{"formula": "trigonal AlAsIn2P2", "sg": "P3m1", "xc": "PBEsol+D3(BJ)", "electron band mass [m_0]": 0.08}
{"formula": "trigonal AlGaP2", "sg": "P3m1", "xc": "r²SCAN+D3(BJ)-ATM", "electron band mass [m_0]": 0.29}
{"formula": "BaSrHfSnO6", "sg": "Pmmm", "case": "+1.6% uniaxial strain along [010]", "xc": "PBE", "electron band mass [m_0]": 0.34}
{"formula": "orthorhombic HfMg4O8Ti", "sg": "P2221", "xc": "PBEsol", "remark": "doubtful", "electron band mass [m_0]": 4.57}
{"formula": "Pb4SeTe3", "sg": "P3m1", "xc": "SCAN", "remark": "doubtful", "electron band mass [m_0]": 0.87}
{"formula": "monoclinic Li5O5Ta", "sg": "C2/m", "case": "[100] axis strained uniaxially by +0.8%", "xc": "rSCAN", "remark": "doubtful", "electron band mass [m_0]": 0.97}
{"formula": "orthorhombic Hf3O8Zr", "sg": "Amm2", "case": "+3.38% shear, axes [010] and [100]", "xc": "PBEsol", "electron band mass [m_0]": 0.88}
{"formula": "YGaAl4N6", "sg": "Cm", "xc": "PBE", "electron band mass [m_0]": 0.29}